Computed values

Task: estimate the ωB97M-V/SMD//B3LYP-D4 result for the reaction in which OH⁻ cleaves the Ge–F bond of [GeF₄-F]⁻ dissolved in water (1 M etchant, 3 more waters treated explicitly, associative channel) (remark: this method missed its lab check; continuum solvation is poor at so high a charge).
Answer: electronic part (gas phase) of the Gibbs activation barrier at 25 °C 37.0 kJ mol⁻¹, solvation part of ΔG_act (continuum model, T = 25 °C) 28.6 kJ mol⁻¹, ZPE contribution to ΔG‡ at 25 °C -3.4 kJ mol⁻¹, thermal enthalpy component of the free energy barrier at 25 °C -0.5 kJ mol⁻¹ and −TΔS‡ at 25 °C -0.3 kJ mol⁻¹